SCAN run on GaAl4As4Sb in No. 119 finished: hole effective mass m_h* harmonically averaged over directions = 0.222 m_e